Calculated properties

HSE06@PBE gives a two-dimensional (2D) nanosheet of hexagonal BiTeCl (P6₃mc) (3 layers) (remark: doubtful) an IP of 4.77 eV.
SOGGA predicts that a (001)-oriented orthorhombic BaIrAs₂ surface (Cmcm) (4.5 Å film) (remark: doubtful: it includes the strain energy of another functional's geometry) has a surface energy γ of 0.73 J/m^2.
HSE03 gives the (110) surface of PdNi4 (I4/m) (8.0 Å film) (remark: doubtful: the run may have ended in a false, metastable or unconverged electronic or spin state) a N(E) within ~0.2 eV of EF of 0.270 states/eV per atom, a spin polarization near EF of -15.89 % and a maximum local spin moment of 1.045 μB.
PBEsol gives a (010)-oriented orthorhombic CdZn₂Te₃ surface (Imm2) (6.6 Å film) an IP of 5.23 eV.